Compound	Symmetry	Theory	Remark	ΔE$_{mix}$ vs. P2 TiSiO$_4$ and P2 HfSiO$_4$ [meV atom⁻¹]
HfTi$_2$Si$_3$O$_{12}$	P1, No. 1	r²SCAN0	doubtful: it includes the strain energy of another functional's geometry	0.612